We ran DFT (PBEsol) on a Ga(Zn) center in tetragonal BeZnTe2 (I-42d) (1/8 substitution) and found that its energy of substitution is 1.1 eV.